Calculated properties

crystal  system  theory  remark  result
α-cristobalite SiO2(101) at a coverage of 4.9 NH2 nm⁻²  band of the N-H stretch of NH2 bonded to Hf and Si (the lower in wavenumber of 2 such; one mode per cell) at the reacting site after the step N-H* + HfCl4 → N-HfCl3* + HCl, cell area 1.6 nm²  GGA-PBEsol  not checked against measurements; one of several forms of this termination; the product may have lower forms; rough, from few k-points  in-plane infrared intensity Ix + Iy per cell 330 km/mol
otherwise H-covered Si(001)-2×1  band of the rock of CH3 bonded to Ge (2 modes per cell) at the reacting site after the step SiH3CH3(g) → SiH3* + CH3* (at neighbouring atoms of two dimers in one row (bare Ge and bare Ge)), 2.4 nm² cell  r²SCAN+rVV10  not checked against measurements; this method's intensities are noisy on Si and Ge, and weak ones by twofold or more; the product may have lower forms  infrared band strength per cell for out-of-plane polarisation 0.0 km/mol